| Formula | Symmetry | System | Theory | Result |
|---|---|---|---|---|
| Ca₃Si₂As₄ | #14 | (101̄) facet, Si termination above SiAs | DFT-r2SCAN | tensile surface stress averaged over directions 0.6 N/m |
| La₂W₂Si₂C | #12 | (201̄) facet, a half-occupied layer of C termination above La | DFT-r2SCAN | surface energy 1.72 J/m2 |